Simulation summary

α-Al2O3 (R-3c), C on O's site next to Ga on Al's site, charge +1, spin 1/2, about C1 symmetry, nucleus: O with 4 Al at 1.83 to 1.99 Å, 2.74 Å from the atom with the most spin / DFT-HSE06 (remark: this charge is never the stable one) / net p spin on the atom (in its PAW sphere): 0.018 electrons
reaction CH3C(C)C(C)CH3* → 2 CH3CC* on Ru/Si-terminated CsCl-type RuSi(110) precovered with 14.4 Si per nm², cell cross-section 0.97 nm^2 / harmonic transition-state theory on optB88-vdW//rev-vdW-DF2 (remark: the same calculation in rev-vdW-DF2 missed its lab check on clean surfaces' barriers; the surface itself rearranges; the layer rearranges into a higher form than its reference, and a lower one may exist; the barrier may be too low, as DFT didn't follow the whole path) / log10 of the forward rate constant in s⁻¹ (200 °C): -19.6 / log10 of the forward rate constant in s⁻¹ (300 °C): -13.2 / log10 of the forward rate constant in s⁻¹ (400 °C): -8.8
bare Ta(110), Si atom (in SiH; bonded to H, and to 4 Ta of the surface) of reacted SiH2I2 (split into SiH (on Ta), H (on Ta) and 2 × I (on Ta)), coverage 0.81 per nm² / r2SCAN ΔSCF on r2SCAN+rVV10 geometries (remark: its lab check passed, but had no case like this; other products may be lower) / core-level Si 2p3/2 binding energy (from the Fermi level, calibrated to one measured line): 98.23 eV
β-phase Ga2O3(010) surface after hydroxylation, with areal densities of 5.8 nm⁻² for terminal OH and 5.8 nm⁻² for bridging OH, reaction O-H* + WF6 → O-WF5* + HF (first ligand exchange), periodic surface cell, 1.37 nm² / RPBE//r2SCAN+rVV10 (remark: r2SCAN+rVV10 missed its lab check on barriers; a higher saddle may lie on the way; a lower path may exist; a more strongly bound state lies off this path) / activation barrier (from the adsorbed state): 0.60 eV
HfSiO4 (I41/amd), Ni on Hf's site, charge -2, spin 1, about C2v symmetry, nucleus: Si with 4 O at 1.61 to 1.64 Å, 3.71 Å from the atom with the most spin, mean of 2 alike / DFT-HSE06 / net spin on the atom (in its Voronoi cell): 0.001 electrons / net p spin on the atom (in its PAW sphere): 0.001 electrons
H diffusion along the coincidence interface of Ru(0001) with Ta-terminated WC-type TaN(0001), 16:13 surface unit cells, twist angle 13.9°, in-plane strain in TaN of 2.2% and 2.2% / RPBE (remark: the same calculation in r2SCAN missed its lab check; an idealized interface) / activation energy including any defect formation (along [2-1-10]): 0.79 eV / activation energy including any defect formation (along [01-10]): 0.79 eV / activation energy in the easiest direction minus the bulk's: 0.30 eV / activation energy in the easiest direction minus the bulk's, plus the segregation energy: -0.17 eV
surface reaction Ir(CH2CHCH2)(CO)3_ads → Ir(CH2CCH2)(CO)3_ads + H_ads on Ir(111) with 5.6 × 10¹⁴ cm⁻² of preadsorbed NH, cell cross-section 1.61 nm^2 / harmonic transition-state theory on r2SCAN+rVV10//rev-vdW-DF2 (remark: the same calculation in rev-vdW-DF2 missed its lab check on clean surfaces' barriers; a bond is so stretched that an adsorbate may be little more than its pieces; a ligand is bound by another atom than usual; the layer rearranges into a higher form than its reference, and a lower one may exist; an adsorbed state may be short-lived; the layer has a lower arrangement that the search missed; the search may have missed a lower arrangement of the layer; may be too fast, as any rise to the separated fragments isn't counted) / log10 of the forward rate constant in s⁻¹ (200 °C): 11.4 / log10 of the forward rate constant in s⁻¹ (300 °C): 11.7 / log10 of the forward rate constant in s⁻¹ (400 °C): 11.9
bilayer of GaSe-type GaInTe2 (Te-In-Ga-Te from the bottom) on GaSe-type GaInTe2 (Te-Ga-In-Te from the bottom) in AbbA CbbC stacking, site order: bottom to top, uppercase = anion / optB86b-vdW (remark: not checked against measurements) / valence band maximum relative to the vacuum above: -5.083 eV / conduction band minimum relative to the vacuum above: -4.241 eV